With r2SCAN+rVV10, we obtain for one Xe atom in reduced-density amorphous SiO₂ (single-cell bottleneck in a ring containing 9 silicon and 9 oxygen atoms, center-to-nearest-atom distance 2.56 Å in the pristine glass, closest approach 2.98 Å between Xe and O) (remark: not checked against measurements; the glass is a bond-switching model) a bottleneck energy of the easiest permeation path through the glass, relative to the permeant in vacuum of 0.43 eV, an activation energy for diffusion, from the most stable site to the top of the easiest path through the glass of 0.78 eV and a ZPE correction to the permeation barrier of 0.01 eV.